DFT results

Compound & Symmetry & Case & Method & Ionization potential [eV] \\
\hline
Sn23O44 & C2/m & (100) surface & DFT (r2SCAN) & 5.50 \\